DFT results

According to transition-state theory on optB88-vdW//r2SCAN+rVV10, the reaction LaCp3 → C15H14La* + H* (by C-H scission, with the H going to the surface's N; LaCp3 = tris(cyclopentadienyl)lanthanum) on pristine (100) surface of TiN (10 Pa gas pressure, 1.16 nm² cell) (remark: r2SCAN+rVV10 missed its lab check on sticking probabilities; the product can fall back, so it assumes a further step that takes 1 s; with estimated vibrations) has a log10(net TOF / s⁻¹) at 150 °C, without competing reactions of -8.1, a log10(net TOF / s⁻¹) at 250 °C, without competing reactions of -9.1, a log10(net TOF / s⁻¹) at 350 °C, without competing reactions of -9.9 and a log10(net TOF / s⁻¹) at 450 °C, without competing reactions of -10.4.

At the transition-state theory on rev-vdW-DF2//r2SCAN+rVV10 level, the reaction [C4H9S]* + Ta(NtBu)(NMe2)3 → NMe2* + [C4H9S]Ta(NtBu)(NMe2)2 (Ta(NtBu)(NMe2)3 = (tert-butylimido)tris(dimethylamido)tantalum) at a full inhibitor layer of butanethiol (bound by BuSH → C4H9S* + ½ H2; 6.1 per nm²) on bare W(110) surface (10 Pa gas pressure, 1.48 nm² cell) (remark: not checked against measurements; an inhibitor lifts off the surface, over an unknown barrier; from a constrained structure, not a true saddle; the final products' energy is unknown; with estimated vibrations) shows a log10(net TOF / s⁻¹) at 150 °C, without competing reactions of -115.5, a log10(net TOF / s⁻¹) at 250 °C, without competing reactions of -94.7 and a log10(net TOF / s⁻¹) at 350 °C, without competing reactions of -80.6.